Simulation summary

| Crystal | Space group | Functional | K_0 [GPa] |
|---|---|---|---|
| CaCd(AsO4)(OH) | Pnnm | r2SCAN | 63 |